{"compound": "amorphous oxide of In and Ga in the atomic ratio 3:1", "system": "O atom (bonded to 1 In and 2 Ga; 2.74 Å from the defect) at interstitial H (charge -1; as a hydroxyl; nearest metals In at 2.6 Å, Ga at 2.8 Å, Ga at 2.8 Å, In at 2.9 Å and Ga at 3.0 Å)", "method": "LAK on r2SCAN geometries", "remark": "such values missed their lab check; a learned potential made the glass; it may ionize in a larger cell; metals trap two of the electrons, and in HSE06 such forms are almost never as stable as charge +1", "quadrupole coupling C_Q of ¹⁷O [MHz]": -3.63}
{"compound": "amorphous InGaZnO4 (cooled at 270 K/ps)", "system": "O atom (bonded to 3 In and 1 Ga; 2.83 Å from the defect) at an O vacancy (charge 0; the missing O was bonded to 2 In and 1 Ga; nearest metals Ga at 1.6 Å, In at 1.7 Å, In at 2.5 Å, In at 3.5 Å and In at 3.5 Å)", "method": "LAK on r2SCAN geometries", "remark": "such values missed their lab check; a learned potential made the glass", "quadrupole coupling C_Q of ¹⁷O [MHz]": -2.57}
{"compound": "amorphous oxide of Ga and Zn in the atomic ratio 2:1", "system": "O atom (bonded to 2 Ga; 2.81 Å from the defect) at an O vacancy (charge 0; the missing O was bonded to 3 Ga; nearest metals Ga at 1.6 Å, Ga at 1.7 Å, Ga at 2.4 Å, Ga at 2.8 Å and Zn at 3.1 Å)", "method": "HSE06 on r2SCAN geometries", "remark": "such values missed their lab check; a learned potential made the glass; includes a lasting rearrangement of the glass", "quadrupole coupling C_Q of ¹⁷O [MHz]": -5.39}
{"compound": "amorphous In-Ga oxide (In:Ga = 1:5)", "system": "O atom (bonded to 3 Ga at 1.83 to 2.05 Å), defect-free, quenched sample 2", "method": "DFT (r2SCAN)", "remark": "such values missed their lab check; a learned potential made the glass", "quadrupole coupling C_Q of ¹⁷O [MHz]": 5.67, "field-gradient asymmetry η": 0.34}
{"compound": "amorphous In-Ga-Zn-O (In:Ga:Zn = 2:1:2)", "system": "O atom (neighbours In at 2.09 Å (which has 5 O), In at 2.12 Å (4 O), In at 2.23 Å (6 O), In at 2.47 Å (7 O); 2.52 Å from the defect) at an O vacancy (charge 0; the missing O was bonded to 3 In; nearest metals In at 1.8 Å, In at 1.9 Å, In at 2.5 Å, In at 3.2 Å and Zn at 3.5 Å)", "method": "DFT (r2SCAN)", "remark": "such values missed their lab check; a learned potential made the glass", "quadrupole coupling C_Q of ¹⁷O [MHz]": 2.49, "field-gradient asymmetry η": 0.05}
{"compound": "amorphous In-Ga-Zn oxide (In:Ga:Zn = 2:2:1)", "system": "O atom (bonded to 2 In and 1 Ga; 3.63 Å from the defect) at interstitial H (charge +1; as a hydroxyl; nearest metals Ga at 2.3 Å, Zn at 2.5 Å, Zn at 2.9 Å, In at 3.0 Å and In at 3.1 Å)", "method": "HSE06 on r2SCAN geometries", "remark": "such values missed their lab check; a learned potential made the glass", "quadrupole coupling C_Q of ¹⁷O [MHz]": 5.37}